## a-GaZnO (Ga:Zn = 1:2), O atom (bonded to 4 Zn at 1.94 to 2.19 Å), defect-free, quenched sample 2
HSE06 on r2SCAN geometries results
remark: such values missed their lab check; a learned potential made the glass; the sign means little, as η is near 1
quadrupole coupling C_Q of ¹⁷O: 3.02 MHz

## ferroelectric orthorhombic HfO2, substitutional Ta impurity at the Hf site, in its lowest form at each charge
hybrid DFT (HSE06) results
remark: not checked against measurements
change in formation energy at a hydrostatic volume change of -1.5% (charge +1, Fermi level at the valence band top): -76 meV
change in formation energy at a hydrostatic volume change of +1.5% (charge +1, Fermi level at the valence band top): 63 meV
change in formation energy at -2% biaxial strain in the (001) plane (charge +1, Fermi level at the valence band top): -113 meV
change in formation energy at +2% biaxial strain in the (001) plane (charge +1, Fermi level at the valence band top): 63 meV
change in formation energy at -1% strain under uniaxial stress along [100] (charge +1, Fermi level at the valence band top): 8 meV
change in formation energy at +1% strain under uniaxial stress along [100] (charge +1, Fermi level at the valence band top): -15 meV

## a-SiO2 slab with 4.1 surface OH per nm², reaction [C5H9O2]* + Ru(tmm)(CO)3 → [C5H9O2]Ru(tmm)(CO)2* + CO (Ru(tmm)(CO)3 = tricarbonyl(trimethylenemethane)ruthenium) at a full inhibitor layer of pivalic acid (bound by tBuCOOH + OH* → C5H9O2* + H2O; 2.8 per nm²), 1.45 nm² cell
r2SCAN+rVV10 results
remark: not checked against measurements; an unconfirmed saddle; one patch of a glass that a learned potential made; the slab has a lower form
transition-state energy (relative to the separated reactants): 1.55 eV
activation barrier (from the adsorbed state): 2.19 eV

## InP, interstitial Cu, charge +1, no free-carrier scattering, 1e20 defects/cm³
PBEsol (partly with r2SCAN force constants) + T-matrix and Boltzmann transport results
remark: the same calculation in r2SCAN missed its lab check on dopants that give free carriers; the defect's scattering is probably a little low; rough, as an atom is too loosely held to be harmonic
mean phonon-defect scattering rate from the force-constant change alone (0.5 THz): 0.018 ns⁻¹
mean phonon-defect scattering rate from the force-constant change alone (1 THz): 1.1 ns⁻¹
mean phonon-defect scattering rate from the force-constant change alone (1.5 THz): 39 ns⁻¹
mean phonon-defect scattering rate from the force-constant change alone (2 THz): 43 ns⁻¹
mean phonon-defect scattering rate from the force-constant change alone (3 THz): 11 ns⁻¹

## ZnInGaO4 in R3m, vacancy on Ga's site, ordered model, charge -3, no free-carrier scattering, averaged over directions
HSE06 (partly with r2SCAN force constants) + T-matrix and Boltzmann transport results
remark: the same calculation in r2SCAN missed its lab check on dopants that give free carriers; the defect's scattering is probably a little low; the real, disordered material conducts heat much less well; a lower structure may have been missed; this charge state may not be the stable one
lattice thermal conductivity at 300 K (1e17 defects/cm³): 25.4 W/(m K)
lattice thermal conductivity at 300 K (1e18 defects/cm³): 25.2 W/(m K)
lattice thermal conductivity at 300 K (1e19 defects/cm³): 24.0 W/(m K)
lattice thermal conductivity at 300 K (1e20 defects/cm³): 17.8 W/(m K)
lattice thermal conductivity at 300 K (1e21 defects/cm³): 8.69 W/(m K)

## slab of hexagonal wurtzite Ga0.67Sc0.33N(0001) in contact on both sides with the N-terminated surface of short-circuited MoN(0001) electrodes, 8 cation planes thick, ordered alloy with zigzag chains of the rarer cation, NiAs-type MoN strained to fit the film, abrupt single-domain model
PBEsol on r2SCAN+rVV10 geometries results
remark: the same calculation in r2SCAN+rVV10 missed its lab check; an electrode reconstructed; includes any change in the interface's bonding
change in the electron barrier on polarization switching (pointing away from the electrode minus toward it): 0.22 eV

## bare Si(100), with buckled dimers (p(2×2)), Zn atom (in CH3Zn; bonded to C, and to Si of the surface) of reacted ZnMe2 (split into CH3Zn (on Si) and CH3 (on Si)), coverage 0.85 per nm²
r2SCAN ΔSCF on r2SCAN+rVV10 geometries results
remark: not checked against measurements; other products may be lower
core-level Zn 2p3/2 binding-energy shift (relative to Zn bonded to 2 C in gaseous ZnMe2): -1.32 eV
initial-state part of the Zn 2p3/2 shift (relative to Zn bonded to 2 C in gaseous ZnMe2): 0.90 eV
final-state (screening) part of the Zn 2p3/2 shift (relative to Zn bonded to 2 C in gaseous ZnMe2): -2.22 eV

## reaction Ti(N(CH3)2)2CpN* → Ti(N(CH3)2)CpN* + N(CH3)2* on N/Ti-terminated TiN(100)
harmonic transition-state theory on RPBE//rev-vdW-DF2 results
remark: the saddle has no imaginary mode on a rigid slab; the barrier may be too low, as DFT didn't follow the whole path
log10 of the forward rate constant in s⁻¹ (200 °C): 10.4
log10 of the forward rate constant in s⁻¹ (300 °C): 10.7
log10 of the forward rate constant in s⁻¹ (400 °C): 11.0
log10 of the backward rate constant in s⁻¹ (300 °C, per site at unit coverages): 0.6